compound & method & remark & through-plane migration barrier across the sheet from the deepest site [eV] \\
\hline
one magnesium atom on an unsupported 1H-MoTe$_{2}$ monolayer with a pair of tellurium vacancies stacked directly above one another in the two faces & HSE06+rVV10 on r2SCAN+rVV10 geometries & not checked against measurements; may not be converged; assumes that the spin changes freely; leaving the opening costs more; at its deepest site the atom has taken the place of one Mo, which it pushed off & 1.09 \\
single Zr atom on freestanding 1T-ZrS$_{2}$ monolayer with one S vacancy in the top S layer & r2SCAN+rVV10 & not checked against measurements & 2.29 \\
one Ga atom on free-standing monolayer 1T-HfS2 with two S vacancies, one in each face and as close as they can be & r2SCAN+rVV10 & not checked against measurements; may not be converged; assumes that the spin changes freely & 0.27 \\
single Sr atom on free-standing monolayer 1H-MoSe$_{2}$ with a single Mo vacancy & r2SCAN+rVV10 & not checked against measurements; leaving the opening costs more & 1.65 \\